Q: What does B2GP-PLYP-D3(BJ)//ωB97X-D3(BJ) give for O⁻ production by DEA to gas-phase WO2Cl2 with WOCl2 as the neutral fragment (remark: not checked against measurements; a ground state's spin is unsure)?
A: The thermochemical onset at 0 K is 5.95 eV.

Q: What does r2SCAN-D4//ωB97X-D3(BJ) give for the gas-phase dissociative electron attachment e⁻ + W(NtBu)(NMe2) → W(NMe2) + NtBu⁻ (remark: not checked against measurements; a ground state's spin is unsure)?
A: The thermochemical onset at 0 K is 5.25 eV.

Q: What does CCSD(T)//ωB97X-D3(BJ) give for the gas-phase dissociative ionization e⁻ + MgCp(SH) → Mg(SH) + Cp⁺ + 2 e⁻ (remark: not checked against measurements)?
A: The thermochemical onset at 0 K is 12.06 eV.

Q: What does CCSD(T)//ωB97X-D3(BJ) give for the gas-phase ion-pair formation e⁻ + Se(iPr) → Se⁻ + iPr⁺ + e⁻ (remark: not checked against measurements)?
A: The thermochemical onset at 0 K is 7.99 eV.

Q: What does PBE0-D3(BJ)//ωB97X-D3(BJ) give for the gas-phase dissociative ionization e⁻ + EtOH → C2H5 + OH⁺ + 2 e⁻ (parent molecule: ethanol)?
A: The thermochemical onset at 0 K is 16.79 eV.

Task: estimate the r2SCAN-D4//ωB97X-D3(BJ) result for the gas-phase ion-pair formation e⁻ + HfCp(NH2) → Hf(NH2)⁺ + Cp⁻ + e⁻ (remark: not checked against measurements).
Answer: thermochemical onset at 0 K 8.84 eV

Q: What does CCSD(T)//ωB97X-D3(BJ) give for the gas-phase dissociative electron attachment e⁻ + CF3C≡CH → CF2CCH + F⁻ (parent molecule: 3,3,3-trifluoropropyne) (remark: not checked against measurements)?
A: The thermochemical onset at 0 K is 1.70 eV.

Task: estimate the ωB97M-V//ωB97X-D3(BJ) result for the gas-phase dissociative electron attachment e⁻ + MoCl3(NMe2) → MoCl2(NMe2)⁻ + Cl (remark: not checked against measurements).
Answer: thermochemical onset at 0 K 1.98 eV